a dielectric-dependent hybrid+SOC run on interface of La₀.₅Y₀.₅ScO₃ with CaHf₀.₇₅Ge₀.₂₅O₃, (001) orientation, at the in-plane lattice constant of SrTiO₃ (remark: this method failed a lab check: barrier for electrons) finished: CBM of CaHf₀.₇₅Ge₀.₂₅O₃ relative to La₀.₅Y₀.₅ScO₃ = -0.341 eV
HSE06+SOC run on interface of ZnO with CdZnO (12.5% Cd), (101̄0) orientation, at the in-plane lattice constant of GaN finished: CBM of Cd₀.₁₂₅Zn₀.₈₇₅O relative to ZnO = -0.285 eV, theoretical band gap E_g of ZnO = 2.47 eV, theoretical band gap E_g of Cd₀.₁₂₅Zn₀.₈₇₅O = 2.13 eV
HSE06+SOC run on interface of In₀.₄₃₇₅Al₀.₅₆₂₅As₀.₄₃₇₅P₀.₅₆₂₅ with InP, (110) orientation, at the in-plane lattice constant of GaP₀.₂₅Sb₀.₇₅ finished: CBM of InP relative to In₀.₄₃₇₅Al₀.₅₆₂₅As₀.₄₃₇₅P₀.₅₆₂₅ = -0.340 eV, VBM of In₀.₄₃₇₅Al₀.₅₆₂₅As₀.₄₃₇₅P₀.₅₆₂₅ relative to InP = 0.0786 eV, theoretical band gap E_g of In₀.₄₃₇₅Al₀.₅₆₂₅As₀.₄₃₇₅P₀.₅₆₂₅ = 1.51 eV, theoretical band gap E_g of InP = 1.25 eV
HSE06+SOC run on interface of AlN with InAlN (18.75% In), (0001) orientation, at the in-plane lattice constant of AlN finished: CBM of In₀.₁₈₇₅Al₀.₈₁₂₅N relative to AlN = -1.28 eV, theoretical band gap E_g of AlN = 5.64 eV, theoretical band gap E_g of In₀.₁₈₇₅Al₀.₈₁₂₅N = 3.61 eV
HSE06+SOC run on interface of Ge with Zn₀.₅Cd₀.₅S₀.₅Se₀.₅, (110) orientation, at the in-plane lattice constant of GaAs (remark: this method failed a lab check: barrier for electrons) finished: CBM of Zn₀.₅Cd₀.₅S₀.₅Se₀.₅ relative to Ge = -0.245 eV
a dielectric-dependent hybrid+SOC run on interface of β-Al₁.₂₅In₀.₅Ga₀.₂₅O₃ with β-(Al₀.₇₅In₀.₂₅)₂O₃, (001) orientation, at the in-plane lattice constant of β-Ga₂O₃ finished: CBM of β-(Al0.75In0.25)2O3 relative to β-Al1.25In0.5Ga0.25O3 = 0.355 eV, theoretical band gap E_g of β-Al₁.₂₅In₀.₅Ga₀.₂₅O₃ = 5.60 eV, theoretical band gap E_g of β-(Al0.75In0.25)2O3 = 6.11 eV
HSE06+SOC run on interface of Ge with SiGe (65.625% Ge), (110) orientation, at the in-plane lattice constant of Si finished: CBM of Si₀.₃₄₃₇₅Ge₀.₆₅₆₂₅ relative to Ge = -0.0132 eV, VBM of Ge relative to Si₀.₃₄₃₇₅Ge₀.₆₅₆₂₅ = 0.381 eV, theoretical band gap E_g of Ge = 0.173 eV, theoretical band gap E_g of Si₀.₃₄₃₇₅Ge₀.₆₅₆₂₅ = 0.541 eV
HSE06+SOC run on interface of GaAs with Al₀.₁₈₇₅Ga₀.₈₁₂₅As₀.₁₈₇₅P₀.₈₁₂₅, (001) orientation, at the in-plane lattice constant of GaAs finished: CBM of Al₀.₁₈₇₅Ga₀.₈₁₂₅As₀.₁₈₇₅P₀.₈₁₂₅ relative to GaAs = 0.0723 eV, VBM of GaAs relative to Al₀.₁₈₇₅Ga₀.₈₁₂₅As₀.₁₈₇₅P₀.₈₁₂₅ = 0.331 eV, theoretical band gap E_g of GaAs = 1.30 eV, theoretical band gap E_g of Al₀.₁₈₇₅Ga₀.₈₁₂₅As₀.₁₈₇₅P₀.₈₁₂₅ = 1.71 eV
HSE06+SOC run on interface of CdSe with ZnSTe (93.75% Te), (001) orientation, at the in-plane lattice constant of GaSb finished: CBM of ZnS₀.₀₆₂₅Te₀.₉₃₇₅ relative to CdSe = 1.25 eV, VBM of CdSe relative to ZnS₀.₀₆₂₅Te₀.₉₃₇₅ = -0.770 eV, theoretical band gap E_g of CdSe = 1.39 eV, theoretical band gap E_g of ZnS₀.₀₆₂₅Te₀.₉₃₇₅ = 1.86 eV
HSE06+SOC run on interface of SiGe (90.625% Ge) with Si₀.₃₄₃₇₅Ge₀.₆₂₅Sn₀.₀₃₁₂₅, (001) orientation, at the in-plane lattice constant of Si₀.₁₅₆₂₅Ge₀.₈₄₃₇₅ finished: CBM of Si₀.₃₄₃₇₅Ge₀.₆₂₅Sn₀.₀₃₁₂₅ relative to Si₀.₀₉₃₇₅Ge₀.₉₀₆₂₅ = -0.113 eV, VBM of Si₀.₀₉₃₇₅Ge₀.₉₀₆₂₅ relative to Si₀.₃₄₃₇₅Ge₀.₆₂₅Sn₀.₀₃₁₂₅ = 0.152 eV, theoretical band gap E_g of Si₀.₀₉₃₇₅Ge₀.₉₀₆₂₅ = 0.810 eV, theoretical band gap E_g of Si₀.₃₄₃₇₅Ge₀.₆₂₅Sn₀.₀₃₁₂₅ = 0.848 eV
HSE06+SOC run on Al0.1875Ga0.8125N/Al0.125Ga0.875N on Al0.1875Ga0.8125N(0001) finished: CBM of Al₀.₁₂₅Ga₀.₈₇₅N relative to Al₀.₁₈₇₅Ga₀.₈₁₂₅N = -0.0704 eV, theoretical band gap E_g of Al₀.₁₈₇₅Ga₀.₈₁₂₅N = 3.60 eV, theoretical band gap E_g of Al₀.₁₂₅Ga₀.₈₇₅N = 3.50 eV
a dielectric-dependent hybrid+SOC run on SrZrO3/LaScO3 on KNbO3(001) (remark: this method failed a lab check: barrier for electrons) finished: CBM of LaScO₃ relative to SrZrO₃ = 0.855 eV
HSE06+SOC run on interface of GaAs with Al₀.₂₅Ga₀.₇₅As₀.₆₈₇₅Sb₀.₃₁₂₅, (001) orientation, at the in-plane lattice constant of GaAs finished: CBM of Al₀.₂₅Ga₀.₇₅As₀.₆₈₇₅Sb₀.₃₁₂₅ relative to GaAs = 0.301 eV, VBM of GaAs relative to Al₀.₂₅Ga₀.₇₅As₀.₆₈₇₅Sb₀.₃₁₂₅ = -0.360 eV, theoretical band gap E_g of GaAs = 1.30 eV, theoretical band gap E_g of Al₀.₂₅Ga₀.₇₅As₀.₆₈₇₅Sb₀.₃₁₂₅ = 1.25 eV
HSE06+SOC run on interface of GaAsSb (50% Sb) with GaAsSb (18.75% Sb), (001) orientation, at the in-plane lattice constant of InP finished: CBM of GaAs₀.₈₁₂₅Sb₀.₁₈₇₅ relative to GaAs₀.₅Sb₀.₅ = -0.240 eV, VBM of GaAs₀.₅Sb₀.₅ relative to GaAs₀.₈₁₂₅Sb₀.₁₈₇₅ = 0.0892 eV, theoretical band gap E_g of GaAs₀.₅Sb₀.₅ = 0.741 eV, theoretical band gap E_g of GaAs₀.₈₁₂₅Sb₀.₁₈₇₅ = 0.590 eV
HSE06+SOC run on Ge/In0.375Ga0.625P on Hg0.1875Zn0.8125Se(110) (remark: this method failed a lab check: barrier for electrons) finished: CBM of In₀.₃₇₅Ga₀.₆₂₅P relative to Ge = 0.251 eV
HSE06+SOC run on interface of Hg₀.₂₅Mg₀.₇₅S₀.₃₇₅Se₀.₃₁₂₅Te₀.₃₁₂₅ with In₀.₁₈₇₅Al₀.₈₁₂₅As₀.₃₇₅Sb₀.₆₂₅, (110) orientation, at the in-plane lattice constant of GaSb (remark: this method failed a lab check: barrier for electrons) finished: CBM of In₀.₁₈₇₅Al₀.₈₁₂₅As₀.₃₇₅Sb₀.₆₂₅ relative to Hg₀.₂₅Mg₀.₇₅S₀.₃₇₅Se₀.₃₁₂₅Te₀.₃₁₂₅ = 0.821 eV